Simulation summary

r²SCAN+rVV10 gives K2ThSeS2 [C2/m] (at 600 K) a 50% thermal conductivity accumulation frequency of 40 cm⁻¹ and a 90% thermal conductivity accumulation frequency of 135 cm⁻¹.
r²SCAN with spin–orbit coupling predicts that conduction-band electrons in caesium tetrachloroaurate (CsAuCl4) [C2/c] has a S at carrier concentration 1e+18 cm⁻³ and T = 600 K of -743 uV/K, a S at carrier concentration 1e+19 cm⁻³ and T = 600 K of -544 uV/K, a S at carrier concentration 1e+20 cm⁻³ and T = 600 K of -346 uV/K and a S at carrier concentration 1e+21 cm⁻³ and T = 600 K of -143 uV/K.
r²SCAN+U predicts that double perovskite lanthanum nickel manganese oxide [P21/c] (at 600 K) has a κ_ph ∥ a of 2.4 W/mK, a lattice thermal conductivity along the b axis of 2.2 W/mK and a lattice part of the thermal conductivity along c of 2.1 W/mK.
r²SCAN+U gives åkermanite-type Sr2CoSi2O7 (at 600 K) a median mean free path Λ of thermal energy carriers of 12 nm, a v_median of heat-carrying phonons of 3.0 km/s and a median lifetime of the phonons responsible for heat conduction of 4.3 ps.
r²SCAN with spin–orbit coupling predicts that conduction-band electrons in β-salt of tartar [C2/c] has a S at carrier concentration 1e+18 cm⁻³ and T = 300 K of -427 uV/K, a S at carrier concentration 1e+19 cm⁻³ and T = 300 K of -234 uV/K and a S at carrier concentration 1e+20 cm⁻³ and T = 300 K of -80 uV/K.
r²SCAN+rVV10 gives RbTbSe2 [R-3m] a per-axis rms displacement of Rb atoms from equilibrium at 0 K of 0.051 Å, a per-axis rms displacement of Tb atoms from equilibrium at 0 K of 0.036 Å and a per-axis rms displacement of Se atoms from equilibrium at 0 K of 0.043 Å.
HSE06 with spin–orbit coupling gives conduction-band electrons in Y2CrN4 [P21/m] a S at carrier concentration 1e+18 cm⁻³ and T = 900 K of -706 uV/K, a S at carrier concentration 1e+19 cm⁻³ and T = 900 K of -507 uV/K, a S at carrier concentration 1e+20 cm⁻³ and T = 900 K of -310 uV/K and a S at carrier concentration 1e+21 cm⁻³ and T = 900 K of -124 uV/K.
r²SCAN with spin–orbit coupling gives hole-type charge carriers in YAG (yttrium aluminium garnet) a S at carrier concentration 1e+18 cm⁻³ and T = 300 K of 683 uV/K, a S at carrier concentration 1e+19 cm⁻³ and T = 300 K of 485 uV/K, a S at carrier concentration 1e+20 cm⁻³ and T = 300 K of 291 uV/K and a S at carrier concentration 1e+21 cm⁻³ and T = 300 K of 116 uV/K.